Simulation summary

amorphous lanthanum hafnium lead tellurium oxide (Hf/(La+Hf+Pb+Te) = 0.31, Pb/(La+Hf+Pb+Te) = 0.05, Te/(La+Hf+Pb+Te) = 0.05) / r2SCAN+rVV10 (remark: a learned potential made the glass; this method failed its lab check; its conductivities tend to be low) / k_AF (T = 100 K): 0.391 W m⁻¹ K⁻¹ / k_AF (T = 150 K): 0.515 W m⁻¹ K⁻¹ / k_AF (T = 200 K): 0.600 W m⁻¹ K⁻¹ / k_AF (T = 250 K): 0.657 W m⁻¹ K⁻¹ / k_AF (T = 400 K): 0.741 W m⁻¹ K⁻¹ / k_AF (T = 500 K): 0.765 W m⁻¹ K⁻¹
Co–P glass (81 at.% Co and 19 at.% P) / DFT (r2SCAN) (remark: a learned potential made the glass; some cells are partly ordered) / ρ: 8.16 g/cm3